First-principles data

compound & space group & functional & result \\
\hline
lead aluminum oxide PbAl$_2$O$_4$ & Ama2 & r2SCAN & formation energy -2.7 eV/atom \\
Cs$_3$BC$_7$ & R-3m & r²SCAN+rVV10 & volume 31 Å³/atom \\